Computed values

Crystal  Space group  Functional  Bandgap calculated with the PBE0 hybrid functional [eV]
orthorhombic LaBN2  Cmc2_1  PBE0  3.90